DFT results

HSE06 predicts that interstitial F in zinc-blende CdS [F-43m] has a shortest F–S bond length, q = +1 of 1.69 Å and a shortest F–Cd bond length, q = -1 of 2.37 Å.